| crystal | case | method | remark | Cu 2p3/2 binding energy (referenced to the Fermi level, calibrated to one measured line) [eV] | copper 2p3/2 core-electron binding energy shift (ΔCEBE) from the same level in the substrate [eV] | initial-state Cu 2p3/2 chemical shift referenced to the substrate signal [eV] | ΔBE_final(Cu 2p3/2) vs. substrate peak [eV] |
|---|---|---|---|---|---|---|---|
| bare (111)-oriented copper surface | surface Cu atom (bonded to 9 Cu, and to Si of the adsorbate; level with the adsorbate-free surface's top heavy atom) beside the adsorbed product of the step SiH4 → SiH3* + H*, coverage 1.14 × 10¹⁴ cm⁻² | r²SCAN ΔSCF on r²SCAN+rVV10 geometries | its lab check passed, but had no case like this; the product may have lower forms | 932.92 | 0.12 | 0.14 | -0.02 |